Crystal, System, Method, Remark, Result
bare W(110), "reaction Hf(OiPr)4 → Hf(OiPr)3* + OiPr* (Hf(OiPr)4 = tetraisopropoxohafnium) at a full inhibitor layer of acetylacetone (enol) (bound by Hacac → C5H7O2* + ½ H2; 2.7 per nm²), less one molecule per cell,, 1.48 nm² cell, gas at 10 Pa", transition-state theory on optB88-vdW//r2SCAN+rVV10, "not checked against measurements; a higher saddle may lie on the way; from a constrained structure, not a true saddle; with estimated vibrations", "Arrhenius activation energy of the reaction from the adsorbed state at 250 °C 0.24 eV; log10 of the rate constant from the adsorbed state in s⁻¹ at 250 °C 10.8; log10 of the reverse rate constant in s⁻¹ at 250 °C 10.7; log10 of the site-normalised forward rate (s⁻¹) at 250 °C, reverse step neglected 4.1"
"dried amorphous SiO2, with strained, exposed Si and 1.4 free OH per nm²", "reaction SiH3Cl → SiH3* + Cl* (opening one of the surface's Si-O bonds), 1.45 nm² cell, gas at 10 Pa", transition-state theory on r2SCAN+rVV10, this method missed its lab check on sticking probabilities; an unconfirmed saddle; one patch of a glass that a learned potential made; the slab has a lower form; with estimated vibrations, "Arrhenius activation energy of the reaction from the adsorbed state at 250 °C 0.30 eV; log10 of the forward prefactor in s⁻¹ at 250 °C, with the adsorbed state as the initial state 11.9; log10 of the rate constant from the adsorbed state in s⁻¹ at 250 °C 9.0; log10 of the reverse rate constant in s⁻¹ at 250 °C 1.7; log10 of the site-normalised forward rate (s⁻¹) at 250 °C, reverse step neglected 1.3"
non-crystalline Al₂O₃ with 7.2 surface OH groups per square nanometer, "reaction [C6H6N]* + Mo(CO)6 → [C6H6N]Mo(CO)5* + CO at a full inhibitor layer of aniline (bound by aniline + OH* → C6H6N* + H2O; 4.5 per nm²), less one molecule per cell,, 1.11 nm² periodic slab, gas held at 10 Pa", transition-state theory on HSE06-D3(BJ)//r2SCAN+rVV10, not checked against measurements; one patch of a glass that a learned potential made; the slab has a lower form; with estimated vibrations, Arrhenius activation energy of the reaction from the adsorbed state at 250 °C 1.84 eV; log10 of the rate constant from the adsorbed state in s⁻¹ at 250 °C -5.5; log10 of the reverse rate constant in s⁻¹ at 250 °C 5.5; log10 of the reaction probability per impingement at T = 250 °C -17.5
"amorphous Si₃N₄, surface groups: 4.3 NH₂/nm² + 4.3 NH/nm²", "reaction N-H* + MoO2Cl2 → N-MoO2Cl* + HCl at a full inhibitor layer of 2,2,6,6-tetramethyl-3,5-heptanedione (enol) (bound by Hthd + NH2* → C11H19O2* + NH3; 1.7 per nm²), less one molecule per cell,, 1.16 nm² periodic slab, gas held at 10 Pa", transition-state theory on r2SCAN+rVV10, not checked against measurements; its edge-sharing tetrahedra may be unusually reactive; one patch of a glass that a learned potential made; the reference layer relaxed to a lower form; the slab has a lower form; with estimated vibrations, "Arrhenius activation energy of the reaction from the adsorbed state at 400 °C 1.08 eV; log10 of the forward prefactor in s⁻¹ at 400 °C, with the adsorbed state as the initial state 13.2; log10 of the rate constant from the adsorbed state in s⁻¹ at 400 °C 5.1; log10 of the reverse rate constant in s⁻¹ at 400 °C 10.5; −kB d ln k_des/d(1/T) of the gaseous product at 400 °C 0.41 eV; log10 of the attempt frequency for desorption of the volatile product in s⁻¹ at 400 °C 15.1"
non-crystalline Ta₂O₅ with 4.7 surface OH groups per square nanometer, "reaction OH* + Hacac → acac* + H2O (Hacac = acetylacetone (enol)), 1.27 nm² periodic slab, gas held at 10 Pa", transition-state theory on optB88-vdW//r2SCAN+rVV10, r2SCAN+rVV10 missed its lab check on sticking probabilities; one patch of a glass that a learned potential made; the slab has a lower form, Arrhenius activation energy of the reaction from the adsorbed state at 250 °C 0.27 eV; log10 of the rate constant from the adsorbed state in s⁻¹ at 250 °C 10.1; log10 of the reverse rate constant in s⁻¹ at 250 °C 12.9; log10 of the reaction probability per impingement at T = 250 °C 0.0
"wz-CoO(0001) with 5.7 bridging OH nm⁻², as a model of the native oxide on cobalt", "reaction MoO2Cl2 → MoO2Cl* + Cl*, 1.40 nm² periodic slab, gas held at 10 Pa", transition-state theory on r2SCAN+rVV10, this method missed its lab check on sticking probabilities; includes a rearrangement of the surface; other bonds change too, "Arrhenius activation energy of the reaction from the adsorbed state at 250 °C 0.61 eV; log10 of the forward prefactor in s⁻¹ at 250 °C, with the adsorbed state as the initial state 12.9; log10 of the rate constant from the adsorbed state in s⁻¹ at 250 °C 7.0; log10 of the site-normalised forward rate (s⁻¹) at 250 °C, reverse step neglected 4.2"
amorphous WO3 with 4.1 OH per nm² (a model of tungsten's native oxide), "reaction [C4H9S]* + MoO2Cl2 → Cl* + [C4H9S]MoO2Cl at a full inhibitor layer of butanethiol (bound by BuSH + OH* → C4H9S* + H2O; 4.1 per nm²), 1.46 nm² cell, gas at 10 Pa", transition-state theory on HSE06-D3(BJ)//r2SCAN+rVV10, "not checked against measurements; from a constrained structure, not a true saddle; one patch of a glass that a learned potential made; with estimated vibrations", Arrhenius activation energy of the reaction from the adsorbed state at 400 °C 1.24 eV; log10 of the rate constant from the adsorbed state in s⁻¹ at 400 °C 3.9; log10 of the reverse rate constant in s⁻¹ at 400 °C 5.5; log10 of the reaction probability per impingement at T = 400 °C -7.5
non-crystalline TiO₂ with 4.1 surface OH groups per square nanometer, "reaction O-H* + MoCl5 → O-MoCl4* + HCl at a full inhibitor layer of bis(dimethylamino)dimethylsilane (bound by SiMe2(NMe2)2 + H* → SiC4H12N* + C2H7N; 2.0 per nm²), less one molecule per cell,, 1.46 nm² periodic slab, gas held at 10 Pa", transition-state theory on r2SCAN+rVV10, not checked against measurements; one patch of a glass that a learned potential made; with estimated vibrations, "Arrhenius activation energy of the reaction from the adsorbed state at 400 °C 1.06 eV; log10 of the forward prefactor in s⁻¹ at 400 °C, with the adsorbed state as the initial state 13.2; log10 of the rate constant from the adsorbed state in s⁻¹ at 400 °C 5.2; log10 of the reverse rate constant in s⁻¹ at 400 °C 7.7; log10 of the reaction probability per impingement at T = 400 °C -1.0"
bare Pt(111), "reaction Mo(NMe2)4 → C8H23MoN4* + H* (by C-H scission; Mo(NMe2)4 = tetrakis(dimethylamido)molybdenum), 1.07 nm² cell, gas at 10 Pa", transition-state theory on optB88-vdW//r2SCAN+rVV10, r2SCAN+rVV10 missed its lab check on sticking probabilities; with estimated vibrations, Arrhenius activation energy of the reaction from the adsorbed state at 250 °C 0.71 eV; log10 of the rate constant from the adsorbed state in s⁻¹ at 250 °C 7.2; log10 of the reverse rate constant in s⁻¹ at 250 °C 6.0
Ru(0001) (clean surface), "reaction Ti(NMe2)4 → C8H23N4Ti* + H* (by C-H scission; Ti(NMe2)4 = tetrakis(dimethylamido)titanium) at a full inhibitor layer of butanethiol (bound by BuSH → C4H9S* + ½ H2; 5.7 per nm²), less one molecule per cell,, 1.57 nm² periodic slab, gas held at 10 Pa", transition-state theory on optB88-vdW//r2SCAN+rVV10, not checked against measurements; an unconfirmed saddle; with estimated vibrations, Arrhenius activation energy of the reaction from the adsorbed state at 250 °C 2.04 eV; log10 of the rate constant from the adsorbed state in s⁻¹ at 250 °C -11.5; log10 of the reaction probability per impingement at T = 250 °C -23.2
amorphous MoO3 with 4.1 OH per nm² (a model of molybdenum's native oxide), "reaction O-H* + Si(nPr)(OMe)3 → O-Si(nPr)(OMe)2* + MeOH (Si(nPr)(OMe)3 = trimethoxy(propyl)silane), 1.46 nm² cell, gas at 10 Pa", transition-state theory on r2SCAN+rVV10, this method missed its lab check on sticking probabilities; a lower path may exist; one patch of a glass that a learned potential made, "Arrhenius activation energy of the reaction from the adsorbed state at 250 °C 0.99 eV; log10 of the forward prefactor in s⁻¹ at 250 °C, with the adsorbed state as the initial state 11.9; log10 of the rate constant from the adsorbed state in s⁻¹ at 250 °C 2.4; log10 of the reverse rate constant in s⁻¹ at 250 °C 4.2; log10 of the reaction probability per impingement at T = 250 °C -7.6"
"Si(110), with one H on each top Si atom", "reaction Si-H* + BuSH → Si-SBu* + H2 (BuSH = butanethiol), 1.25 nm² cell, gas at 10 Pa", transition-state theory on HSE06-D3(BJ)//r2SCAN+rVV10, r2SCAN+rVV10 missed its lab check on sticking probabilities; with estimated vibrations, Arrhenius activation energy of the reaction from the adsorbed state at 250 °C 1.73 eV; log10 of the rate constant from the adsorbed state in s⁻¹ at 250 °C -4.8; log10 of the reverse rate constant in s⁻¹ at 250 °C -7.3; log10 of the reaction probability per impingement at T = 250 °C -17.8
bare TiN(100), "reaction Ru(dmbd)(CO)3 → Ru(dmbd)(CO)2* + CO* (Ru(dmbd)(CO)3 = tricarbonyl(2,3-dimethylbutadiene)ruthenium) at a full inhibitor layer of acetylacetone (enol) (bound by Hacac → C5H7O2* + ½ H2; 3.4 per nm²), less one molecule per cell,, 1.78 nm² cell, gas at 10 Pa", transition-state theory on optB88-vdW//r2SCAN+rVV10, not checked against measurements; its electronic state is in doubt; with estimated vibrations, "Arrhenius activation energy of the reaction from the adsorbed state at 250 °C 1.16 eV; log10 of the rate constant from the adsorbed state in s⁻¹ at 250 °C 0.6; log10 of the site-normalised forward rate (s⁻¹) at 250 °C, reverse step neglected -9.0"
non-crystalline HfO₂ with 6.7 surface OH groups per square nanometer, "reaction MoF6 → MoF5* + F* (with one of the surface's O pulled off it and onto the Mo in the product's settled form), 1.19 nm² periodic slab, gas held at 10 Pa", transition-state theory on r2SCAN+rVV10, this method missed its lab check on sticking probabilities; a higher saddle may lie on the way; includes a rearrangement of the surface; one patch of a glass that a learned potential made; other bonds change too, "Arrhenius activation energy of the reaction from the adsorbed state at 250 °C 0.47 eV; log10 of the forward prefactor in s⁻¹ at 250 °C, with the adsorbed state as the initial state 12.3; log10 of the rate constant from the adsorbed state in s⁻¹ at 250 °C 7.9"
"Cu₂O(100) surface bearing 5.6 bridging OH groups per nm², representing the native oxide of copper", "reaction Ru(tmm)(CO)3 → Ru(tmm)(CO)2* + CO (Ru(tmm)(CO)3 = tricarbonyl(trimethylenemethane)ruthenium) at a full inhibitor layer of butylphosphonic acid (bound by BuPO3H2 + OH* → PC4H10O3* + H2O; 5.6 per nm²), less one molecule per cell,, 1.43 nm² periodic slab, gas held at 10 Pa", transition-state theory on rev-vdW-DF2//r2SCAN+rVV10, "not checked against measurements; a structure isn't fully relaxed; a surface atom is drawn up, over an unknown barrier; from a constrained structure, not a true saddle; the reference layer relaxed to a lower form; with estimated vibrations", Arrhenius activation energy of the reaction from the adsorbed state at 250 °C 4.11 eV; log10 of the rate constant from the adsorbed state in s⁻¹ at 250 °C -27.2; log10 of the reaction probability per impingement at T = 250 °C -40.6
Cu(111) (clean surface), "reaction HfI4 → HfI3* + I* at a full inhibitor layer of 3-hexyne (bound by hexyne → C6H9* + ½ H2; 2.7 per nm²), less one molecule per cell,, 1.48 nm² periodic slab, gas held at 10 Pa", transition-state theory on r2SCAN+rVV10, "not checked against measurements; the inhibitors move aside, over an unknown barrier; with estimated vibrations", "Arrhenius activation energy of the reaction from the adsorbed state at 250 °C 0.13 eV; log10 of the forward prefactor in s⁻¹ at 250 °C, with the adsorbed state as the initial state 13.1; log10 of the rate constant from the adsorbed state in s⁻¹ at 250 °C 11.9; log10 of the reverse rate constant in s⁻¹ at 250 °C 7.8; log10 of the reaction probability per impingement at T = 250 °C 0.0"